Computed values

Formula	Symmetry	Method	Result
MgZn2S3	Cmc2_1	HSE06 with spin-orbit coupling where it matters, over all directions	conduction-band effective mass 0.24 m_0
NiCuAl	Cmcm	r2SCAN	modulus of rigidity 65 GPa; modulus of elasticity 173 GPa
tetragonal lead titanate (210) covered by zinc gallate (100)	-	r2SCAN+rVV10 with HSE06 band edges	ΔEv (ZnGa2O4 relative to PbTiO3) -1.56 eV; ΔEc (ZnGa2O4 relative to PbTiO3) -0.00169 eV
thorium monophosphide (100) grown on bcc tungsten(110)	-	r2SCAN+rVV10	interface separation energy 2.95 J/m^2; minimum atom–atom distance between film and substrate 2.52 angstrom; contact potential -2.11 eV